DFT results

Q: What does DFT (r2SCAN) give for GaNbO$_{4}$ (No. 82)?
A: The C33 is 52.21 GPa, the C44 is 16.27 GPa, the Poisson's ratio (Hill) is 0.279, the polycrystalline P-wave velocity is 4.449 km s⁻¹, the transverse sound velocity v$_{t}$ of the polycrystalline aggregate is 2.462 km s⁻¹ and the θ$_{D}$^el is 279.5 K.